Calculated properties

| Formula | Space group | Functional | Spectral width of the hyperbolic regime [eV] | Average interband dielectric loss factor ε″ over the 800–2500 nm band |
|---|---|---|---|---|
| hexagonal ZnCuZr | P63/mmc | r2SCAN meta-GGA | 0.00 | 36 |
| CaY5Rh6 | Immm | r2SCAN meta-GGA | 0.00 | 30 |
| orthorhombic Sn4NiLu | Cmmm | r2SCAN meta-GGA | 0.00 | 48 |
| orthorhombic SnNi2Ho6 | Immm | r2SCAN meta-GGA | 0.00 | 38 |
| hexagonal Zr5Sb3Se | P63/mcm | r2SCAN meta-GGA | 0.00 | 39 |
| orthorhombic Zn5Pt4Y2 | Fmmm | r2SCAN meta-GGA | 0.00 | 36 |
| SrCa2PdN | P4/mmm | r2SCAN meta-GGA | 0.00 | 2.5 |
| orthorhombic AlAgLa | Imm2 | r2SCAN meta-GGA | 0.00 | 38 |
| rhombohedral Zr8C4ON3 | R-3m | r2SCAN meta-GGA | 0.00 | 18 |
| rhombohedral Zn2Zr3La2 | R3m | r2SCAN meta-GGA | 0.00 | 49 |
| orthorhombic Au3NiLa2 | Pmm2 | r2SCAN meta-GGA | 0.00 | 31 |
| Ca5AgSn4 | P4/mmm | r2SCAN meta-GGA | 0.01 | 25 |
| monoclinic Zn3Pd2Y2 | C2/m | r2SCAN meta-GGA | 0.00 | 43 |
| Mg3Hf2TaN6 | C2/m | r2SCAN meta-GGA | 0.22 | 1.3 |
| monoclinic AlIn2Au5 | Cm | r2SCAN meta-GGA | 0.00 | 63 |
| orthorhombic AlNi2Dy2 | Immm | r2SCAN meta-GGA | 0.00 | 39 |
| tetragonal AlGa4Au3La2 | P-4m2 | r2SCAN meta-GGA | 0.00 | 28 |
| orthorhombic Ga6Ag6Ca | Immm | r2SCAN meta-GGA | 0.00 | 65 |
| tetragonal SnGa3Ag4Ba2 | P-4m2 | r2SCAN meta-GGA | 0.00 | 39 |
| tetragonal RhMg3Sc4 | P4/mmm | r2SCAN meta-GGA | 0.00 | 29 |
| orthorhombic ZnAg6Mg5 | Immm | r2SCAN meta-GGA | 0.00 | 16 |
| PtCuAl | Fdd2 | r2SCAN meta-GGA | 0.13 | 30 |
| tetragonal InCuZrHf | P4mm | r2SCAN meta-GGA | 0.00 | 45 |
| tetragonal Ga4ZnAu3Ba2 | P-4m2 | r2SCAN meta-GGA | 0.00 | 28 |
| orthorhombic GaAu8Sc2 | Immm | r2SCAN meta-GGA | 0.00 | 41 |
| monoclinic Rh3Te4 | C2/m | r2SCAN meta-GGA | 0.00 | 29 |
| monoclinic GaInCu4 | C2/m | r2SCAN meta-GGA | 0.00 | 29 |
| HfNiIrZn | I-4m2 | r2SCAN meta-GGA | 0.00 | 29 |
| cementite (iron carbide) | Pnma | r2SCAN meta-GGA | 0.00 | 48 |
| Th5GeSb4 | I4/m | r2SCAN+rVV10 | 0.00 | 4.7 |
| tetragonal Al2Pt2Ca | I4/mmm | r2SCAN meta-GGA | 0.00 | 35 |
| LaCu6Ge2 | P4/mmm | r2SCAN meta-GGA | 0.00 | 33 |